DFT results

When Cd$_{4}$Se$_{3}$S in P-43m is calculated with WC (remark: doubtful: it includes the strain energy of another functional's geometry), the ΔH$_{mix}$ relative to CdS (F-43m) and CdSe (F-43m) is 4.168 meV atom⁻¹.
We ran revPBE on Cd$_{2}$SeS in P-4m2 and found that its ΔH$_{mix}$ relative to CdS (F-43m) and CdSe (F-43m) is 6.179 meV atom⁻¹.
When Cd$_{4}$SeS$_{3}$ in P-43m is calculated with SCAN (remark: doubtful: it includes the strain energy of another functional's geometry), the ΔH$_{mix}$ relative to CdS (F-43m) and CdSe (F-43m) is 4.477 meV atom⁻¹.